Q: What does r2SCAN meta-GGA give for the 189Os Mössbauer spectrum of Sc4OsCd3 in P4/mmm?
A: The osmium nuclear quadrupole coupling e²Qq is 9.71 mm/s, the Vzz(Os) is 13.6 ×10²¹ V/m² and the ηQ(Os) is 0.00.

Task: estimate the r²SCAN with spin–orbit coupling result for CaFe₅As₃ in #11.
Answer: magnetic anisotropy constant K 0.0042 MJ/m³ and magnetic anisotropy energy (MAE) 0.0007 meV per magnetic atom